Within a mean-field microkinetic model on r²SCAN+rVV10//rev-vdW-DF2 (worse than guessing on published processes), Ru-on-Ru(10$\bar{1}$5) thermal ALD with Ru(C5H4Et)2, O$_{2}$ and H$_{2}$ dosed in that order (doses: 10 Pa for 2 s then 100 Pa for 10 s then 100 Pa for 10 s, with 5 s purges) (remark: this model missed its lab check; every site acts as a step edge in the model; the precursor already loosens a ligand as it lands; the model has no sink for the precursor's carbon, so any that stays limits growth; no growth of Ru; that may be false, as this functional puts deposition too far uphill) is found to have a net growth per cycle of ruthenium at a deposition temperature of 100 °C of 0.00 atoms/nm².